Crystal; Space group; Method; Mass per unit volume [g/cc]; E_coh [eV/atom]
Cl₄Cs₃Mg₄NaTe₄; P-43m, cubic; r2SCAN+rVV10; 3.38; 3.24